Crystal & Symmetry & Functional & Result & experimental value \\
\hline
GaSiPN4 & R-3 & fully quasi-harmonic phonons in HSE06 (with r2SCAN's k-mesh correction) & HSE06 fully quasi-harmonic mean linear CTE at room temperature 1.5 ppm/°C & - \\
LaDyO3 (lanthanum dysprosium oxide) & P3m1 & fully quasi-harmonic phonons in HSE06 (with r2SCAN's k-mesh correction) & HSE06 fully quasi-harmonic mean linear CTE at room temperature 13.3 ppm/°C & - \\
beta-manganese monosulfide & F-43m & HSE & HSE06 fully quasi-harmonic mean linear CTE at room temperature 3.6 ppm/°C; proportion of the positive thermal expansion contribution cancelled by negative-Grüneisen phonons at room temperature in HSE06 57 % & - \\
PON & I41/a & fully quasi-harmonic phonons in HSE06 (with r2SCAN's k-mesh correction) & HSE06 fully quasi-harmonic mean linear CTE at room temperature 4.6 ppm/°C & - \\
MgS (magnesium sulphide) & F-43m & fully quasi-harmonic phonons in HSE06 (with r2SCAN's k-mesh correction) & HSE06 fully quasi-harmonic mean linear CTE at room temperature 5.6 ppm/°C & MgS (cubic, Fm-3m): linear thermal expansion coefficient = 14.6 10⁻⁶/K \\
AlWO4 & C2/m & fully quasi-harmonic phonons in HSE06 (with r2SCAN's k-mesh correction) & HSE06 fully quasi-harmonic mean linear CTE at room temperature 4.1 ppm/°C & - \\